Relaxed structures from a DFT study of these cases:
- tetrakis(dimethylamido)hafnium adsorbed on a full inhibitor layer of (dimethylamino)trimethylsilane (bound by SiMe3(NMe2) → SiC3H9* + C2H6N*; 1.2 per nm²) on W(110), with half a layer of O in threefold hollows (2×1)
- the reaction Hf(NMe2)4 → Hf(NMe2)3* + NMe2* (Hf(NMe2)4 = tetrakis(dimethylamido)hafnium) at a full inhibitor layer of (dimethylamino)trimethylsilane (bound by SiMe3(NMe2) → SiC3H9* + C2H6N*; 1.2 per nm²) on W(110), with half a layer of O in threefold hollows (2×1)
- the reaction Hf(NMe2)4 → C8H23HfN4* + H* (by C-H scission, on the surface's metal atoms; Hf(NMe2)4 = tetrakis(dimethylamido)hafnium) at a full inhibitor layer of (dimethylamino)trimethylsilane (bound by SiMe3(NMe2) → SiC3H9* + C2H6N*; 1.2 per nm²) on W(110), with half a layer of O in threefold hollows (2×1)
- the reaction O-[C3H9Si]* + Hf(NMe2)4 → O-Hf(NMe2)3* + [C3H9Si]NMe2 (Hf(NMe2)4 = tetrakis(dimethylamido)hafnium) at a full inhibitor layer of (dimethylamino)trimethylsilane (bound by SiMe3(NMe2) → SiC3H9* + C2H6N*; 1.2 per nm²) on W(110), with half a layer of O in threefold hollows (2×1)
- tetrakis(dimethylamido)hafnium adsorbed on a full inhibitor layer of (dimethylamino)trimethylsilane (bound by SiMe3(NMe2) → SiC3H9* + C2H6N*; 1.2 per nm²), less one molecule per cell, on W(110), with half a layer of O in threefold hollows (2×1)

They can include metastable forms and reference structures, such as a clean host or a free molecule. Learned potentials proposed many of the starting structures, and made any amorphous part.

A slab (C10H30N2O12Si2W96), relaxed in r2SCAN+rVV10 with the first 48 atoms held:
152
Lattice="13.7798 0 0 -3.9889 12.308 0 0 0 25" pbc="T T F"
W 4.714 0.513 6
W 11.604 0.513 6
W 0.363 1.538 6
W 7.253 1.538 6
W 2.901 2.564 6
W 9.791 2.564 6
W 5.439 3.59 6
W 12.329 3.59 6
W 1.088 4.615 6
W 7.978 4.615 6
W 3.626 5.641 6
W 10.516 5.641 6
W -0.725 6.667 6
W 6.165 6.667 6
W 1.813 7.692 6
W 8.703 7.692 6
W -2.538 8.718 6
W 4.351 8.718 6
W 0 9.744 6
W 6.89 9.744 6
W 2.538 10.77 6
W 9.428 10.77 6
W -1.813 11.795 6
W 5.077 11.795 6
W 0 0 8.235
W 6.89 0 8.235
W 2.538 1.026 8.235
W 9.428 1.026 8.235
W 5.077 2.051 8.235
W 11.967 2.051 8.235
W 0.725 3.077 8.235
W 7.615 3.077 8.235
W 3.264 4.103 8.235
W 10.154 4.103 8.235
W -1.088 5.128 8.235
W 5.802 5.128 8.235
W 1.45 6.154 8.235
W 8.34 6.154 8.235
W 3.989 7.18 8.235
W 10.879 7.18 8.235
W -0.363 8.205 8.235
W 6.527 8.205 8.235
W 2.176 9.231 8.235
W 9.066 9.231 8.235
W -2.176 10.257 8.235
W 4.714 10.257 8.235
W 0.363 11.282 8.235
W 7.253 11.282 8.235
W 11.589 0.513 10.449
W 7.956 4.619 10.449
W -0.742 6.667 10.445
W 4.691 0.524 10.466
W 0.367 1.54 10.494
W 7.231 1.554 10.505
W 2.905 2.565 10.489
W 9.771 2.567 10.454
W 5.434 3.598 10.506
W 12.322 3.591 10.491
W 1.076 4.62 10.453
W 10.505 5.639 10.488
W 3.617 5.657 10.493
W 6.146 6.68 10.452
W 1.807 7.702 10.498
W 8.688 7.686 10.488
W -2.565 8.714 10.468
W 4.335 8.727 10.457
W 6.886 9.745 10.498
W -0.025 9.752 10.488
W 2.526 10.785 10.465
W 9.426 10.759 10.48
W -1.824 11.792 10.5
W 5.068 11.803 10.497
W 6.743 0.06 12.633
W 13.664 0.077 12.632
W 11.833 2.097 12.648
W 3.131 4.187 12.635
W 1.311 6.195 12.646
W 8.218 6.209 12.64
W -0.467 8.229 12.639
W 9.458 1.018 12.699
W 0.751 3.056 12.699
W 7.622 3.062 12.696
W 10.027 4.148 12.656
W -1.043 5.103 12.705
W 5.831 5.101 12.695
W 10.895 7.127 12.682
W 4.026 7.181 12.712
W 6.414 8.269 12.656
W 2.203 9.185 12.691
W 4.591 10.292 12.672
W 0.39 11.233 12.678
W 7.267 11.269 12.691
W 2.598 1.018 12.785
W 5.009 2.049 12.796
W 9.115 9.212 12.797
W -2.281 10.257 12.757
O -0.91 3.375 13.85
O 0.571 9.532 13.842
O 0.91 1.383 13.869
O 6.05 3.466 13.914
O 11.084 5.416 13.851
O 4.209 5.477 13.854
O 9.258 7.404 13.877
O 7.409 9.575 13.878
O -1.203 11.538 13.897
O 5.623 11.596 13.857
O 7.985 1.391 14.148
O 2.45 7.484 14.114
N 10.311 9.919 14.533
N 3.798 1.71 14.551
H 2.621 3.491 14.719
H 9.138 11.703 14.736
H -2.407 8.135 15.054
H 0.826 12.226 15.105
C 3.262 2.823 15.327
C 9.786 11.029 15.329
C -2.865 9.007 15.523
C 4.3 0.763 15.562
H 10.744 0.787 15.73
H 10.571 2.551 15.746
Si 8.333 1.438 15.825
H 4.068 3.424 15.762
Si 2.58 7.515 15.824
H 4.732 8.756 15.839
H -3.183 11.626 15.758
H 5.012 7.012 15.924
H 1.06 5.56 15.968
C 10.162 1.616 16.137
H 2.596 2.462 16.12
H 7.876 3.841 16.054
H -2.08 9.541 16.072
H 1.787 9.849 16.119
H 9.135 10.654 16.128
H 3.472 0.375 16.166
H 5.008 1.276 16.222
H 10.153 8.656 16.226
H 4.354 11.317 16.172
H 2.74 5.104 16.291
C 4.361 7.82 16.265
H 0.458 8.708 16.313
H 2.706 11.935 16.305
H 6.415 2.94 16.427
C 7.498 2.937 16.541
C 1.988 5.874 16.456
C 1.517 8.871 16.517
C 3.747 12.142 16.55
H 10.308 1.626 17.224
H 4.452 7.893 17.354
H 1.795 5.938 17.53
H 7.738 3.001 17.607
H 1.663 8.889 17.602
H 3.835 12.163 17.64

A slab (C13H39HfN5O12SiW96), relaxed in r2SCAN+rVV10 with the first 48 atoms held:
167
Lattice="13.7798 0 0 -3.9889 12.308 0 0 0 27.5" pbc="T T F"
W 4.714 0.513 6
W 11.604 0.513 6
W 0.363 1.538 6
W 7.253 1.538 6
W 2.901 2.564 6
W 9.791 2.564 6
W 5.439 3.59 6
W 12.329 3.59 6
W 1.088 4.615 6
W 7.978 4.615 6
W 3.626 5.641 6
W 10.516 5.641 6
W -0.725 6.667 6
W 6.165 6.667 6
W 1.813 7.692 6
W 8.703 7.692 6
W -2.538 8.718 6
W 4.351 8.718 6
W 0 9.744 6
W 6.89 9.744 6
W 2.538 10.77 6
W 9.428 10.77 6
W -1.813 11.795 6
W 5.077 11.795 6
W 0 0 8.235
W 6.89 0 8.235
W 2.538 1.026 8.235
W 9.428 1.026 8.235
W 5.077 2.051 8.235
W 11.967 2.051 8.235
W 0.725 3.077 8.235
W 7.615 3.077 8.235
W 3.264 4.103 8.235
W 10.154 4.103 8.235
W -1.088 5.128 8.235
W 5.802 5.128 8.235
W 1.45 6.154 8.235
W 8.34 6.154 8.235
W 3.989 7.18 8.235
W 10.879 7.18 8.235
W -0.363 8.205 8.235
W 6.527 8.205 8.235
W 2.176 9.231 8.235
W 9.066 9.231 8.235
W -2.176 10.257 8.235
W 4.714 10.257 8.235
W 0.363 11.282 8.235
W 7.253 11.282 8.235
W 11.583 0.515 10.443
W -0.741 6.667 10.446
W 6.142 6.683 10.44
W 2.517 10.773 10.444
W 4.702 0.532 10.474
W 0.354 1.548 10.486
W 7.229 1.556 10.506
W 2.913 2.576 10.477
W 9.775 2.566 10.462
W 5.441 3.596 10.522
W 12.305 3.598 10.505
W 1.079 4.616 10.458
W 7.97 4.614 10.459
W 10.512 5.641 10.496
W 3.616 5.652 10.502
W 1.803 7.694 10.5
W 8.687 7.693 10.477
W -2.563 8.728 10.466
W 4.332 8.724 10.462
W 6.883 9.747 10.498
W -0.028 9.755 10.492
W 9.425 10.762 10.478
W -1.817 11.808 10.499
W 5.062 11.799 10.494
W 6.75 0.01 12.614
W 13.632 0.068 12.623
W 11.843 2.082 12.65
W 1.302 6.184 12.644
W 8.215 6.244 12.594
W -0.464 8.228 12.638
W 2.563 0.979 12.691
W 9.43 0.988 12.688
W 0.768 3.056 12.705
W 7.662 3.108 12.712
W 3.168 4.142 12.651
W -1.049 5.097 12.704
W 5.831 5.139 12.681
W 10.901 7.118 12.672
W 4.013 7.175 12.711
W 6.412 8.27 12.663
W 2.188 9.207 12.691
W 4.579 10.292 12.673
W 0.367 11.24 12.687
W 7.263 11.263 12.693
W 10.018 4.1 12.766
W 9.119 9.226 12.793
W -2.289 10.253 12.771
W 4.95 1.989 12.889
O 0.946 1.353 13.844
O 7.792 1.31 13.931
O -0.896 3.362 13.858
O 4.206 5.461 13.865
O 11.127 5.458 13.89
O 9.271 7.432 13.85
O 0.557 9.545 13.854
O 7.403 9.561 13.881
O -1.235 11.622 13.893
O 5.631 11.597 13.86
O 6.124 3.561 13.99
O 2.424 7.484 14.095
N 10.319 9.911 14.546
H 9.149 11.695 14.752
N 8.91 3.716 14.874
H 7.902 5.577 15.104
H -2.404 8.123 15.064
N 4.984 1.603 15.15
H 10.101 1.982 15.308
C 9.792 11.019 15.345
H 1.514 11.855 15.287
H 2.937 2.097 15.49
H 4.046 3.487 15.45
H 10.951 3.532 15.51
H 9.63 5.628 15.496
C -2.884 8.981 15.536
C 9.99 3.02 15.631
C 8.727 5.018 15.559
H 3.603 11.636 15.585
Hf 7.015 2.437 15.693
H -0.173 12.203 15.667
C 4.836 0.27 15.765
C 3.936 2.451 15.771
H 4.982 7.343 15.841
Si 2.491 7.462 15.807
H -3.177 11.615 15.777
H 2.662 4.988 15.913
H 5.899 5.258 15.916
H 0.987 5.526 16.044
H 4.407 9.003 15.973
H -2.122 9.508 16.124
H 9.141 10.641 16.141
H 0.249 8.436 16.249
H 10.114 8.611 16.209
C 2.015 5.749 16.346
C 4.213 7.974 16.289
H 1.483 9.695 16.255
C 1.276 8.663 16.539
H 8.482 4.862 16.616
H 5.06 11.586 16.563
C 4.001 11.881 16.571
H 9.753 3.026 16.703
H 5.09 0.317 16.832
N 7.839 0.983 16.878
H 4.016 2.422 16.864
C 5.826 4.979 16.969
N 6.313 3.632 17.2
H 4.768 5.067 17.251
H 3.482 11.254 17.313
H 2.067 5.672 17.436
H 4.325 7.932 17.377
H 6.384 5.725 17.556
H 1.35 8.584 17.629
H 9.588 1 18.057
C 8.523 1.267 18.128
H 8.461 2.324 18.391
C 6.006 3.237 18.563
H 6.218 2.182 18.727
H 4.941 3.404 18.782
H 8.099 0.689 18.962
H 6.577 3.824 19.298

A slab (C13H39HfN5O12SiW96), relaxed in r2SCAN+rVV10 with the first 48 atoms held:
167
Lattice="13.7798 0 0 -3.9889 12.308 0 0 0 27.5" pbc="T T F"
W 4.714 0.513 6
W 11.604 0.513 6
W 0.363 1.538 6
W 7.253 1.538 6
W 2.901 2.564 6
W 9.791 2.564 6
W 5.439 3.59 6
W 12.329 3.59 6
W 1.088 4.615 6
W 7.978 4.615 6
W 3.626 5.641 6
W 10.516 5.641 6
W -0.725 6.667 6
W 6.165 6.667 6
W 1.813 7.692 6
W 8.703 7.692 6
W -2.538 8.718 6
W 4.351 8.718 6
W 0 9.744 6
W 6.89 9.744 6
W 2.538 10.77 6
W 9.428 10.77 6
W -1.813 11.795 6
W 5.077 11.795 6
W 0 0 8.235
W 6.89 0 8.235
W 2.538 1.026 8.235
W 9.428 1.026 8.235
W 5.077 2.051 8.235
W 11.967 2.051 8.235
W 0.725 3.077 8.235
W 7.615 3.077 8.235
W 3.264 4.103 8.235
W 10.154 4.103 8.235
W -1.088 5.128 8.235
W 5.802 5.128 8.235
W 1.45 6.154 8.235
W 8.34 6.154 8.235
W 3.989 7.18 8.235
W 10.879 7.18 8.235
W -0.363 8.205 8.235
W 6.527 8.205 8.235
W 2.176 9.231 8.235
W 9.066 9.231 8.235
W -2.176 10.257 8.235
W 4.714 10.257 8.235
W 0.363 11.282 8.235
W 7.253 11.282 8.235
W 11.585 0.514 10.44
W -0.737 6.669 10.441
W 6.143 6.673 10.446
W 4.707 0.529 10.472
W 0.355 1.548 10.482
W 7.229 1.552 10.522
W 2.905 2.575 10.473
W 9.769 2.567 10.468
W 5.446 3.589 10.532
W 12.31 3.599 10.498
W 1.079 4.62 10.455
W 7.969 4.605 10.475
W 10.516 5.645 10.487
W 3.616 5.652 10.5
W 1.806 7.699 10.497
W 8.685 7.69 10.477
W -2.562 8.726 10.461
W 4.334 8.726 10.46
W 6.882 9.744 10.495
W -0.025 9.756 10.489
W 2.519 10.781 10.456
W 9.423 10.762 10.472
W -1.817 11.804 10.491
W 5.06 11.802 10.498
W 13.63 0.061 12.619
W 11.853 2.086 12.647
W 3.147 4.159 12.642
W 1.307 6.196 12.645
W 8.208 6.238 12.603
W -0.459 8.234 12.633
W 6.742 0.063 12.664
W 2.541 0.974 12.674
W 9.441 0.985 12.693
W 0.763 3.058 12.701
W -1.038 5.106 12.701
W 5.824 5.104 12.702
W 10.905 7.122 12.663
W 4.02 7.177 12.707
W 6.415 8.263 12.662
W 2.192 9.213 12.69
W 4.576 10.3 12.668
W 0.373 11.247 12.687
W 7.268 11.255 12.685
W 4.918 2.013 12.848
W 7.696 3.112 12.811
W 10.069 4.111 12.754
W 9.117 9.22 12.786
W -2.293 10.242 12.752
O 0.939 1.352 13.844
O 9.281 7.436 13.842
O -0.896 3.365 13.861
O 4.201 5.471 13.862
O 11.154 5.479 13.893
O 0.554 9.548 13.852
O 7.403 9.557 13.877
O -1.248 11.605 13.856
O 5.647 11.587 13.853
O 7.865 1.286 14.019
O 6.076 3.49 14.029
O 2.441 7.506 14.096
N 10.318 9.91 14.536
N 8.99 3.779 14.594
H 9.144 11.693 14.744
H 7.821 5.538 14.906
H 10.013 1.956 15.093
H -2.397 8.127 15.053
N 4.453 1.744 15.215
H 3.885 3.78 15.326
C 9.779 11.01 15.337
C 8.645 4.979 15.376
H 2.543 2.625 15.468
C 9.728 2.909 15.539
H 9.51 5.638 15.473
C -2.872 8.988 15.524
Hf 6.565 2.003 15.579
H 0.584 11.952 15.571
C 3.59 2.818 15.733
H 2.955 0.334 15.754
H 4.982 7.031 15.841
Si 2.542 7.537 15.807
H -3.198 11.602 15.789
H 4.746 11.993 15.756
C 4.018 0.518 15.913
H 10.647 3.414 15.859
H 4.683 8.767 15.913
H 5.457 4.875 16.005
H 2.393 5.073 16.005
H 0.798 5.818 16.087
H -2.104 9.519 16.099
H 1.847 9.905 16.104
H 9.117 10.624 16.121
H 10.134 8.622 16.209
C 4.327 7.794 16.263
H 0.472 8.821 16.313
H 9.126 2.711 16.439
H 8.292 4.687 16.363
C 1.841 5.924 16.4
C 1.539 8.937 16.505
C 4.23 11.862 16.703
N 7.114 0.485 16.844
H 3.658 2.876 16.828
H 3.885 10.82 16.757
H 4.177 0.64 16.989
C 5.854 4.694 17.002
N 6.527 3.408 17.086
H 6.539 5.522 17.239
H 4.433 7.772 17.353
H 1.871 5.876 17.493
H 4.959 11.998 17.518
H 1.699 8.949 17.589
H 5.02 4.76 17.718
C 6.444 0.245 18.11
H 1.924 11.59 18.106
H 5.722 1.031 18.339
H 7.782 2.397 18.445
C 7.229 3.331 18.355
H 7.945 4.161 18.463
H 7.168 0.212 18.938
H 6.533 3.405 19.203

A slab (C13H39HfN5O12SiW96), relaxed in r2SCAN+rVV10 with the first 48 atoms held:
167
Lattice="13.7798 0 0 -3.9889 12.308 0 0 0 27.5" pbc="T T F"
W 4.714 0.513 6
W 11.604 0.513 6
W 0.363 1.538 6
W 7.253 1.538 6
W 2.901 2.564 6
W 9.791 2.564 6
W 5.439 3.59 6
W 12.329 3.59 6
W 1.088 4.615 6
W 7.978 4.615 6
W 3.626 5.641 6
W 10.516 5.641 6
W -0.725 6.667 6
W 6.165 6.667 6
W 1.813 7.692 6
W 8.703 7.692 6
W -2.538 8.718 6
W 4.351 8.718 6
W 0 9.744 6
W 6.89 9.744 6
W 2.538 10.77 6
W 9.428 10.77 6
W -1.813 11.795 6
W 5.077 11.795 6
W 0 0 8.235
W 6.89 0 8.235
W 2.538 1.026 8.235
W 9.428 1.026 8.235
W 5.077 2.051 8.235
W 11.967 2.051 8.235
W 0.725 3.077 8.235
W 7.615 3.077 8.235
W 3.264 4.103 8.235
W 10.154 4.103 8.235
W -1.088 5.128 8.235
W 5.802 5.128 8.235
W 1.45 6.154 8.235
W 8.34 6.154 8.235
W 3.989 7.18 8.235
W 10.879 7.18 8.235
W -0.363 8.205 8.235
W 6.527 8.205 8.235
W 2.176 9.231 8.235
W 9.066 9.231 8.235
W -2.176 10.257 8.235
W 4.714 10.257 8.235
W 0.363 11.282 8.235
W 7.253 11.282 8.235
W 11.584 0.514 10.443
W -0.741 6.666 10.446
W 6.142 6.682 10.44
W 2.517 10.773 10.445
W 4.703 0.532 10.475
W 0.354 1.549 10.485
W 7.229 1.556 10.506
W 2.913 2.576 10.476
W 9.775 2.567 10.463
W 5.441 3.596 10.521
W 12.305 3.598 10.505
W 1.078 4.617 10.457
W 7.97 4.614 10.46
W 10.511 5.642 10.496
W 3.615 5.652 10.501
W 1.803 7.694 10.499
W 8.687 7.694 10.477
W -2.562 8.728 10.467
W 4.332 8.725 10.462
W 6.882 9.747 10.499
W -0.028 9.755 10.492
W 9.425 10.762 10.478
W -1.817 11.807 10.499
W 5.062 11.799 10.494
W 6.749 0.012 12.615
W 13.632 0.067 12.622
W 11.842 2.083 12.65
W 1.301 6.185 12.643
W 8.213 6.246 12.594
W -0.465 8.228 12.639
W 2.562 0.978 12.691
W 9.43 0.988 12.689
W 0.767 3.055 12.704
W 7.664 3.108 12.717
W 3.167 4.143 12.651
W -1.05 5.097 12.704
W 5.83 5.139 12.681
W 10.901 7.119 12.674
W 4.013 7.174 12.711
W 6.412 8.27 12.664
W 2.186 9.205 12.69
W 4.577 10.293 12.673
W 0.367 11.24 12.687
W 7.261 11.262 12.693
W 10.02 4.1 12.766
W 9.117 9.226 12.794
W -2.29 10.253 12.772
W 4.95 1.991 12.889
O 0.945 1.354 13.844
O 7.792 1.309 13.933
O -0.897 3.362 13.858
O 4.206 5.46 13.865
O 11.127 5.457 13.892
O 9.272 7.433 13.851
O 0.555 9.546 13.855
O 7.4 9.561 13.882
O -1.235 11.621 13.893
O 5.631 11.597 13.86
O 6.122 3.56 13.991
O 2.424 7.484 14.097
N 10.317 9.913 14.548
H 9.147 11.697 14.753
N 8.905 3.714 14.868
H 7.899 5.577 15.102
H -2.412 8.122 15.067
N 4.976 1.607 15.153
H 10.086 1.975 15.305
C 9.793 11.023 15.345
H 1.494 11.857 15.297
H 4.048 3.496 15.445
H 2.932 2.112 15.49
H 10.943 3.521 15.507
H 9.627 5.624 15.491
C -2.883 8.985 15.538
C 9.98 3.013 15.626
C 8.724 5.016 15.554
H 3.584 11.631 15.585
Hf 7.009 2.432 15.694
H -0.191 12.215 15.674
C 4.82 0.277 15.772
C 3.933 2.463 15.77
H 4.982 7.343 15.846
Si 2.491 7.465 15.808
H -3.175 11.62 15.773
H 2.676 4.993 15.934
H 5.89 5.253 15.909
H 0.996 5.521 16.034
H 4.408 9.005 15.966
H -2.114 9.511 16.117
H 9.144 10.647 16.145
H 10.117 8.623 16.218
C 4.213 7.978 16.289
H 0.248 8.437 16.251
H 1.48 9.697 16.253
C 2.018 5.753 16.351
C 1.276 8.666 16.539
H 8.48 4.858 16.611
H 5.042 11.574 16.562
C 3.984 11.874 16.571
H 9.741 3.022 16.698
H 5.072 0.326 16.839
N 7.83 0.976 16.879
H 4.011 2.438 16.863
C 5.83 4.983 16.964
N 6.313 3.634 17.199
H 4.776 5.076 17.26
H 3.464 11.249 17.314
H 2.052 5.683 17.443
H 4.324 7.943 17.377
H 6.398 5.731 17.539
H 1.351 8.589 17.629
H 9.583 0.987 18.051
C 8.519 1.259 18.125
H 8.462 2.316 18.388
C 6.015 3.247 18.566
H 6.227 2.192 18.734
H 4.951 3.415 18.789
H 8.097 0.683 18.962
H 6.589 3.838 19.295
